Simulation summary

crystal & space group & method & result \\
\hline
Na3SeS2 & P4/mmm & DFT-PBE & lattice parameter a 3.147 Å; c-axis length 12.14 Å; mass density 2.929 g/cm³; mean nearest-neighbor separation 2.949 Å \\
Zn3Sn2Te5 & C2/m & PET-MAD-S 1.6 (machine-learned potential) & E_f -0.24 eV/atom \\